[PBEsol at r²SCAN's lattice] wurtzite AlN (P63mc), Be on Al's site next to Be on Al's site, charge -1, Cs symmetry: average Be–N bond length (3 bonds) for the defect Be atom closer to its nearest N = 1.724 Å, avg. Be–N separation (3 N neighbours, Be of the defect more distant from its closest N) = 1.783 Å